Calculated properties

Within a collision-limit estimate on ωB97M-V//PBE0-D3(BJ) with Lindemann falloff, the gas-phase reaction IrCl3 → IrCl2 + Cl (remark: not checked against measurements; spin-orbit coupling is treated only roughly) is found to have a common logarithm of an upper bound to k in s⁻¹ at 300 °C, N₂ bath gas at 100 Pa of -8.1. the gas-phase reaction Cu(P(CH3)3)Cp → CuCp + P(CH3)3 was studied in a collision-limit estimate on ωB97M(2)//PBE0-D3(BJ) with Lindemann falloff (remark: not checked against measurements), where its common logarithm of an upper bound to k in s⁻¹ at 300 °C, N₂ bath gas at 100 Pa equals -4.7.